The etch step (*N)2SnF2 + HF(g) + H2O(g) → (*N)SnF3···*NH + H2O(g) (HF adding across the Sn-N back bond, with H2O as the proton's relay; once the site has reacted with 1 HF; Sn in place of the reacting Si atom; the site also has a dative bond to *NH2) on β-Si3N4(0001) surface with 6.0 NH2 groups and 6.0 NH groups per nm² (1.50 nm² cell) was studied in rev-vdW-DF2//r2SCAN+rVV10 (remark: r2SCAN+rVV10 missed its lab check on barriers), where its transition-state energy (relative to the separated reactants) equals -0.67 eV, its reverse barrier (from the adsorbed products) equals 0.66 eV and its overall barrier (largest rise from any state to a later one, desorption included) equals 0.75 eV.